Computed values

the (010) ordered Mg$_{0.6}$Zn$_{0.4}$O surface (space group Immm, #71) (thickness t = 8.6 Å) was studied in r²SCAN, where its ionization energy equals 5.29 eV.

the (010) ordered Zr$_{0.5}$Ti$_{0.5}$O$_2$ surface (space group P2$_1$/m, #11) (thickness t = 3.6 Å) was studied in GGA-PBEsol, where its ionization energy equals 7.73 eV.